Computed values

Crystal & Case & Functional & Shortest non-bonded adsorbate O to surface Si distance [Å] & Largest change in oxygen-oxygen bond length on adsorption [Å] \\
\hline
O3 adsorbed on low-quartz SiO2(10-10) with 7.6 vicinal silanols per nm² & molecular adsorption, coverage 0.76 nm⁻² & r²SCAN+rVV10 & 3.18 & 0.006 \\